Formula, System, Method, Remark, Result
P6/mmm LaGa2(10-11) on I-42d MgSiAs2(100), -, r2SCAN+rVV10, -, minimum distance across the interface d_min 2.42 Å; interface dipole -0.80 eV
SiO2(110) (I-42d)/ferroelectric orthorhombic ZrO2(100) interface, -, r2SCAN+rVV10 with HSE06 band edges, -, valence band offset of the film with respect to the substrate -1.25 eV; conduction band offset of the film with respect to the substrate 1.07 eV
"crystalline HfWN2 electrode on amorphous HfO2, with 2 interfacial O atoms per nm²", -, DFT-r2SCAN, a learned potential made the glass, Φ_m of the separated electrode 5.088 eV; unrelaxed work of adhesion 4.784 J/m2
P63/mmc Zr(0001) on R-3m Sr3V2O8(0001), -, r2SCAN+rVV10, -, minimum distance across the interface d_min 2.15 Å; interface dipole 3.60 eV
"junction between AlxGa1−xAs (x = 0.625) and AlAs1−xPx (x = 0.625), pseudomorphic on AlAs(110)", -, HSE06 + spin-orbit coupling, -, conduction band offset of the second layer with respect to the first layer -0.396 eV; valence band offset of the first layer with respect to the second layer 0.399 eV; theoretical band gap of the first layer 1.967 eV; theoretical band gap of the second layer 1.970 eV
tetragonal ZrO2(001)/TaC(100), -, r2SCAN+rVV10, this method missed its lab check, static dielectric constant κ of the film's parent bulk crystal perpendicular to the interface 18.1; bulk high-frequency dielectric constant of the film material along the film normal 4.73
RbTbSe2(10-14)/TiPtSn(110) interface, -, r2SCAN+rVV10 with HSE06 band edges, 4f levels left out, valence band offset of the film with respect to the substrate -1.35 eV; conduction band offset of the film with respect to the substrate -0.01 eV
In(110)/YbIn(100), -, r2SCAN+rVV10, -, W_sep 1.81 J/m2; minimum distance across the interface d_min 3.13 Å; contact potential difference Φ(film) − Φ(substrate) 1.11 eV
P42/mnm IrO2(100) on R-3m RbPrSe2(10-14), -, r2SCAN+rVV10, this method failed a lab check: work of separation, W_sep 1.43 J/m2
ThTe(100)/ScTe(10-11), -, r2SCAN+rVV10, -, W_sep 1.96 J/m2; minimum distance across the interface d_min 3.08 Å; contact potential difference Φ(film) − Φ(substrate) 0.38 eV
LaPt2(100)/GeS(001), -, r2SCAN+rVV10, -, minimum distance across the interface d_min 2.40 Å; interface dipole -1.08 eV
Pt3Sn on O-terminated diamond(001), -, DFT-r2SCAN, -, interfacial energy per unit area (γ_int) -0.27 J/m2
"CdSnAs2(100)/InAs(100) interface, lattice match 3", -, r2SCAN+rVV10, not checked against measurements, valence band offset of the film with respect to the substrate 0.06 eV; conduction band offset of the film with respect to the substrate 0.04 eV
interface between Hf2Ga3 and 3C-SiC(110), -, r2SCAN with HSE06 band edges, this method failed its lab check, n-type Schottky barrier height 0.48 eV; p-type Schottky barrier height 1.74 eV
Ta2Ni(101)/Mo5Si3(100), -, r2SCAN+rVV10, -, W_sep 5.08 J/m2; minimum distance across the interface d_min 2.36 Å; contact potential difference Φ(film) − Φ(substrate) 0.16 eV
K solute in Ru at 400 K, -, DFT-r2SCAN, -, Gibbs energy of GB segregation -0.898 eV; segregation energy at the most favorable site -2.336 eV; misfit volume ΔV 9.027 Å³
HfSiS(001) contact on CdCN2(01-12), -, r2SCAN+rVV10 with HSE06 band edges, this method failed a lab check: a barrier's change between two metals on one substrate, n-type Schottky barrier height 1.89 eV; p-type Schottky barrier height 1.70 eV
YbHg(110) contact on PbSe(110), -, r2SCAN+rVV10 with HSE06 band edges, this method failed a lab check: a barrier's change between two metals on one substrate, p-type Schottky barrier height 0.72 eV
HfSiO4(101)/Cu(100), -, r2SCAN+rVV10, an idealized interface; this method failed its lab check, frozen-ion A/C of the interface 1.1 m²/F; ΔEOT (frozen ions) 0.4 Å
R-3m SrCN2(01-12) on R-3m RbLuO2(10-11), -, r2SCAN+rVV10 with HSE06 band edges, -, valence band offset of the film with respect to the substrate 1.11 eV; conduction band offset of the film with respect to the substrate 0.35 eV
I-42d MgSiAs2(101) on Ima2 Sr2In2O5(100), -, r2SCAN+rVV10, -, minimum distance across the interface d_min 1.89 Å
monolayer PdS2/VSe2, -, r2SCAN+rVV10 with HSE06 band edges, "this method failed a lab check: a barrier's change between two contacts, against spectra", n-type Schottky barrier height 1.145 eV; p-type Schottky barrier height 1.092 eV
SrIn2P2(0001)/AlF3(01-12) interface, -, r2SCAN+rVV10 with HSE06 band edges, -, valence band offset of the film with respect to the substrate 7.28 eV; conduction band offset of the film with respect to the substrate -2.47 eV
Si2N2O(010)/YPtSb(100), -, r2SCAN+rVV10, -, W_sep 1.96 J/m2; minimum distance across the interface d_min 2.28 Å; interface dipole 1.20 eV
Mg(10-10)/CuAl(10-1), -, r2SCAN+rVV10, -, W_sep 1.79 J/m2; minimum distance across the interface d_min 2.53 Å; contact potential difference Φ(film) − Φ(substrate) -0.83 eV
RaF2(110)/BeSe(110) interface, -, r2SCAN+rVV10 with HSE06 band edges, -, valence band offset of the film with respect to the substrate -1.59 eV; conduction band offset of the film with respect to the substrate 2.88 eV
Ta(111)/In4Sn3O12(001), -, r2SCAN+rVV10, this method failed a lab check: work of separation, W_sep 4.21 J/m2
NiGe(101)/Ge(111) interface with Sb substituted for Ge, sheet concentration of 1.79×10¹⁴ atoms/cm², DFT-HSE06, an idealized interface; the same calculation in r2SCAN failed its lab check, "barrier height for electrons (Φ_B,n) 0.54 eV; SBH for holes 0.21 eV"
SrZrO3/Y0.5Bi0.5LuO3 on Ca0.5Pb0.5SnO3(001), -, a dielectric-dependent hybrid + spin-orbit coupling, -, valence band offset of the first layer with respect to the second layer -1.699 eV; theoretical band gap of the first layer 5.872 eV; theoretical band gap of the second layer 4.034 eV
"largely disordered NbNi electrode on amorphous ZrO2, with 2 interfacial O atoms per nm²", -, DFT-r2SCAN, a learned potential made the glass; this method failed its lab check, EWF 4.062 eV
SiGe(110)/Dy2O3(110) interface, -, r2SCAN+rVV10 with HSE06 band edges, 4f levels left out, valence band offset of the film with respect to the substrate 3.56 eV; conduction band offset of the film with respect to the substrate -0.93 eV
HfTi electrode on amorphous ZrO2, -, r2SCAN with HSE06 band edges, a learned potential made the glass; doubtful, p-type Schottky barrier height 4.224 eV